InRhO3 in Pnma, #62; PBEsol; enthalpy of formation -1.2 eV atom⁻¹
InGa4As2Sb3 in I-4m2, #119; r2SCAN; enthalpy of formation -0.3 eV atom⁻¹
Zr2TiPdNi3P4 in Pm, #6; optPBE-vdW (remark: doubtful: it includes the strain energy of another functional's geometry); enthalpy of formation -0.9 eV atom⁻¹
Nb3V3C4 in Amm2; r2SCAN; enthalpy of formation -0.2 eV atom⁻¹
HfZrZn2Ga4 in I4/mmm, #139; PET-OMat-S (machine-learned potential); enthalpy of formation -0.4 eV atom⁻¹
NbFeSe2 in P21/c; HSE06+D3(BJ) (remark: doubtful: it includes the strain energy of another functional's geometry); enthalpy of formation -0.6 eV atom⁻¹
CdTaNbO6 in Cm, #8; r2SCAN; enthalpy of formation -2.7 eV atom⁻¹
SrOs2O6 in P-31m, #162; r²SCAN+D3(BJ); enthalpy of formation -1.6 eV atom⁻¹
Ca2Au4AgGa3 in P-4m2; TPSS (remark: doubtful: it includes the strain energy of another functional's geometry); enthalpy of formation -0.5 eV atom⁻¹
Ag3Al5 in P3m1, #156; HSE06; enthalpy of formation 0.0 eV atom⁻¹
Li2MgCoF6 in R3, #146; r²SCAN+rVV10 (remark: doubtful: it includes the strain energy of another functional's geometry); enthalpy of formation -3.1 eV atom⁻¹
TiCrCo10 in P1, #1; r2SCAN (remark: doubtful: it includes the strain energy of another functional's geometry); enthalpy of formation 0.1 eV atom⁻¹
K2NaYCl6 in R-3; WC; enthalpy of formation -2.1 eV atom⁻¹
La2Pt2Mg in P4/mbm, #127; r²SCAN-L (remark: doubtful: it includes the strain energy of another functional's geometry); enthalpy of formation -1.0 eV atom⁻¹
Sc2IrPt in P4/mmm; LDA (remark: doubtful: it includes the strain energy of another functional's geometry); enthalpy of formation -1.1 eV atom⁻¹
NaSmSe2 in R-3m, #166; optPBE-vdW (remark: doubtful: it includes the strain energy of another functional's geometry); enthalpy of formation -1.6 eV atom⁻¹
TiTa2Ge6 in C222, #21; PBEsol; enthalpy of formation -0.4 eV atom⁻¹
Al3InGa6P10 in P1, #1; MACE-MPA-0+D3(BJ) (machine-learned potential); enthalpy of formation -0.4 eV atom⁻¹
Fe2Co2Ni in I4mm, #107; PBEsol; enthalpy of formation 0.0 eV atom⁻¹
Hf3RhCu2 in P4/mmm, #123; r²SCAN+SOC (remark: doubtful: it includes the strain energy of another functional's geometry); enthalpy of formation -0.4 eV atom⁻¹
Rb2PdP2 in Cmcm, #63; r²SCAN+SOC (remark: doubtful: it includes the strain energy of another functional's geometry); enthalpy of formation -0.6 eV atom⁻¹
Zr2O in P42/mnm, #136; HSE06 (remark: doubtful: it includes the strain energy of another functional's geometry); enthalpy of formation -1.8 eV atom⁻¹
LiYbPb in P-6m2, #187; r²SCAN+rVV10; enthalpy of formation -0.6 eV atom⁻¹
Mn6Si3Ge in R3m; SCAN+rVV10 (remark: doubtful: it includes the strain energy of another functional's geometry); enthalpy of formation -0.1 eV atom⁻¹